[r2SCAN on HSE06 geometries] monoclinic ZrO2 in P21/c, C on O's site next to Si on Zr's site, charge +3, spin 1/2, on the O site with 3 Zr at a mean 2.09 Å, about C1 symmetry, nucleus: C with 2 O at 1.33 to 1.37 Å, 1 Si at 1.85 Å and 1 Zr at 2.73 Å, part of the defect and with the most spin (remark: in a test radical the isotropic part was over 25% off the all-electron value): isotropic ¹³C hyperfine coupling a = 149 MHz, axial ¹³C hyperfine coupling b (A∥ = a + 2b) = 54.9 MHz
[r2SCAN+rVV10] β-ZrF4(100) with one added ZrF4 unit, reaction Zr* + 4 F* + 3 SiH4(g) → ZrH3F(g) + 3 SiH3F(g) at the added Zr atom (originally bonded to 6 F), 1.54 nm^2 surface supercell (remark: this method missed its lab check on which materials etch): overall reaction energy per atom removed = 5.67 eV
[PBEsol with a finer k-mesh on r2SCAN+rVV10 geometries] RuO2/o-Hf0.5Zr0.5O2/RuO2 stack in short circuit ((001)-oriented Pca2_1 film, O-terminated (100) electrodes), 8 cation planes thick, ordered alloy, rutile RuO2 strained to fit the film, abrupt single-domain model, polarization counted from cubic fluorite, with 1 O removed for each outermost cation at its top interface, polarized away from the top interface (remark: not checked against measurements; an electrode reconstructed; an energy is sensitive to spin; the reference film became distorted at an interface; includes any change in the interface's reconstruction): energy change from the stoichiometric interface (relative to O2 at 0 K, uncorrected) = 2.72 eV per O removed
[rev-vdW-DF2] the reaction Al(N(CH3)2)(dmap)* → Al(N(CH3)2)* + dmap* on Al-terminated NiAl(100), dmap: 1-dimethylamino-2-propoxide (remark: this method puts whole depositions too far uphill): reaction energy (each species adsorbed separately) = 0.01 eV
[r2SCAN ΔSCF] MgO in Fm-3m, Ti on Mg's site next to a vacancy of Mg, charge 0, atom: Ti with 6 O at 1.89 to 2.12 Å, part of the defect (remark: such values missed their lab check, which had only other elements): initial-state part of the Ti 2p shift (relative to Ti on Mg's site at charge +2) = -1.04 eV
[LDA] P42/nmc Hf0.5Zr0.5O2 containing 3.12 cation% Al, 3.12 cation% Gd and compensating vacancies on 1.56% of O sites, no applied stress, one SQS realization with cell contents Hf15Zr15AlGdO63 (remark: not checked against measurements): mean optical permittivity = 5.30
[r2SCAN+rVV10] SiO2(101) (α-cristobalite, 4.9 single silanols/nm²), band of the Hf-O stretch of OH bonded to Hf (the 3rd highest in wavenumber of 3 such; 2 modes per cell) at the reacting site after the step O-HfCl(OH)2* + H2O → O-Hf(OH)3* + HCl (earlier: HfCl4 binds at O-H and loses Cl as HCl, then H2O replaces the grafted group's Cl with OH, releasing HCl (twice)), supercell cross-section 1.6 nm² (remark: such values missed their lab check in r2SCAN+rVV10; the product may have lower forms; less sure, as it couples to atoms that were held): harmonic wavenumber of the band's lowest mode = 538 cm-1, harmonic wavenumber of the band's highest mode = 560 cm-1, harmonic wavenumber (as seen by a field normal to the surface) = 539 cm-1, harmonic wavenumber (as seen by a field parallel to the surface) = 553 cm-1
[LAK on r2SCAN geometries] amorphous In-Zn-O with In:Zn = 1:3, O atom (bonded to 2 In and 2 Zn; 3.41 Å from the defect) at an O vacancy (charge +2; the missing O was bonded to 1 In and 3 Zn; nearest metals Zn at 2.1 Å, Zn at 2.1 Å, In at 2.5 Å, Zn at 2.8 Å and In at 3.3 Å) (remark: such values missed their lab check; a learned potential made the glass): quadrupole coupling C_Q of ¹⁷O = 2.44 MHz
[r2SCAN+rVV10] clean (111) surface of copper, surface Cu atom (bonded to 9 Cu, and to In of the adsorbate; level with the adsorbate-free surface's top heavy atom; one of 2 alike) beside reacted InI3 (split into In (on Cu) and 3 × I (on Cu)), adsorbed at a surface density of 1.14 × 10¹⁴ per cm² (remark: other products may be lower): shortest bond length Cu-Cu = 2.48 Å, longest bond length Cu-Cu = 2.55 Å, bond length Cu-In (to the adsorbate) = 2.78 Å
[r2SCAN] beryllium interstitial in hydrogenated silicon nitride glass (SiN:H), 20 at.% hydrogen, charge state +1, averaged over the lowest-energy site in each cell (remark: this method missed its lab check; the glass is a bond-switching model; an electronic state is unsure; the guest binds to a flaw of the glass in some cells): distance from Be to its nearest atom = 1.64 Å
[r2SCAN] 2H-tungsten(IV) selenide, complex of a nitrogen dopant on a selenium site and a selenium vacancy (N_Se–V_Se), 2H polytype, at the measured lattice, charge 0, C1 but nearly C3v symmetry, local vibrational mode: the 2nd highest of 3: harmonic wavenumber = 699 cm-1, harmonic wavenumber (¹⁵N in place of ¹⁴N at the defect's N) = 677 cm-1
[r2SCAN] 4H-carborundum, complex of a nitrogen dopant on a carbon site and a silicon vacancy (N_C–V_Si), hk configuration, C(h) and Si(k) sites, total magnetic moment 1 μ_B for q = -2 and 0 μ_B for q = -3: mass-weighted displacement ΔQ between the charge states (-2/-3) = 0.69 amu^½ Å, largest displacement of an atom between the charge states (-2/-3) = 0.06 Å
[r2SCAN with HSE06 band edges] zinc-blende gallium monophosphide, calcium dopant on a gallium site (Ca_Ga) (remark: such peaks were too low in GaN; this method missed its lab check on levels): emission peak if radiative (electron capture at charge 0) = 1.46 eV
[a mean-field microkinetic model on rev-vdW-DF2 (worse than guessing on published processes)] thermal ALD of RuAl on Al/Ru-terminated RuAl(110) from Ru(chd)(CO)3, then Al(CH3CH(CH2)CH3)3, doses: 10 Pa for 2 s then 100 Pa for 10 s, with 5 s purges, chd: 1,3-cyclohexadiene (remark: this model missed its lab check; growth from the precursor alone may be false; the model has no sink for the precursor's carbon, so any that stays limits growth; no growth of RuAl, with solid C favoured; that may be false, as this functional puts deposition too far uphill): net Al growth per cycle (400 °C) = 0.00 atoms/nm², net Ru growth per cycle (400 °C) = 0.00 atoms/nm²
[RPBE//r2SCAN+rVV10] H-covered Ge(001)-2×1, reaction GeCl2(g) + H* → GeHCl2* (insertion in a surface bond) at a surface Sn atom next to Ge, periodic surface cell, 2.56 nm² (remark: not checked against measurements): adsorption energy before reaction (negative if bound) = 0.10 eV, reaction energy (from the separated reactants to the product) = -0.38 eV
[harmonic transition-state theory on rev-vdW-DF2] reaction Ru(cymene)(chd)* → Ru(cyclo[C(CH(CH3)2)CHCHC(CH2)CHCH])(chd)* + H* on Ru(0001) precovered with 5.7 CO per nm², 1.59 nm² cell, chd: 1,3-cyclohexadiene, cymene: p-cymene (remark: this method missed its lab check on clean surfaces' barriers; may be too fast, as any rise to the separated fragments isn't counted): log10 of the forward rate constant in s⁻¹ (200 °C) = 9.7, log10 of the forward rate constant in s⁻¹ (300 °C) = 10.3, log10 of the forward rate constant in s⁻¹ (400 °C) = 10.8
[rev-vdW-DF2] the reaction Ir(EtCp)(chd)* + O* → Ir(cyclo[CH2CHCHCHCHCH])(EtCp)* + OH* on Ir(111) precovered with 5.0 O per nm², 1.61 nm² cell, chd: 1,3-cyclohexadiene: C-H distance in the transition state (breaking bond) = 1.36 Å, H-O distance in the transition state (forming bond) = 1.22 Å, magnitude of the transition state's imaginary frequency (rigid slab) = 1156 cm-1, net Bader charge on the adsorbate in the transition state = -0.02 e, zero-point correction to the forward barrier = -0.17 eV
[HSE06//r2SCAN+rVV10] H/Si0.5Ge0.5(100)-p(2×2) (buckled dimers) at 6.5 H nm⁻², from the clean surface, 1.23 nm^2 surface supercell (remark: one random arrangement of the alloy; r2SCAN+rVV10 missed its lab check on level shifts): shift of the vacuum level from the unmodified surface (against the potential deep in the slab) = -0.27 eV
[ωB97M(2) with measured sublimation enthalpies] reaction MoH2Cp2(g) + 14 H2(g) → Mo(s) + 10 CH4(g) (remark: the same calculation in ωB97M-V missed its lab check): reaction enthalpy at 298 K = -10.75 eV
[HSE06] Sc-doped tetragonal (P42/nmc) Hf0.75Zr0.25O2 with Sc on 12.5% of cation sites and compensating vacancies on 3.12% of O sites, no applied stress, one SQS realization with cell contents Hf21Zr7Sc4O62 (remark: not checked against measurements; the tetragonal cell is distorted, and is tetragonal only on average): theoretical band gap (counting any defect levels) = 5.84 eV
[r2SCAN] amorphous In-Zn-O with In:Zn = 1:1, In atom (bonded to 5 O; 3.80 Å from the defect) at an O vacancy (charge +2; the missing O was bonded to 1 In and 3 Zn; nearest metals In at 1.9 Å, Zn at 2.2 Å, Zn at 2.6 Å, Zn at 3.0 Å and Zn at 3.3 Å) (remark: such values missed their lab check, which had only other elements; a learned potential made the glass; includes a lasting rearrangement of the glass; the sign means little, as η is near 1): quadrupole coupling C_Q of ¹¹⁵In = -235 MHz, field-gradient asymmetry η = 0.93
[r2SCAN on HSE06 geometries] monoclinic HfO2 in P21/c, Sn on Hf's site next to interstitial O, charge -1, spin 1/2, about C1 symmetry, nucleus: Sn with 7 O at 2.03 to 2.29 Å, part of the defect, 3.62 Å from the atom with the most spin (remark: this charge is never the stable one; the isotropic part lacks core polarization): isotropic ¹¹⁹Sn hyperfine coupling a = 0.45 MHz, axial ¹¹⁹Sn hyperfine coupling b (A∥ = a + 2b) = -0.54 MHz
[r2SCAN+rVV10 with HSE06 band edges] ordered AlSb0.75As0.25 in No. 215, interstitial zinc (Zn_i), ordered alloy (remark: a further charge may be stable; a lower state may be missing): lowest stable charge = 0.00 e
[r2SCAN+rVV10] Zn and Si co-doped wurtzite AlN (16.7% and 16.7% of cation sites, respectively), (0001) thin film, +3% epitaxial strain, one Al32Zn8Si8N48 SQS supercell, lowest unconstrained path found for ferroelectric switching of 48 f.u. (remark: not checked against measurements): switching barrier = 83.6 meV per formula unit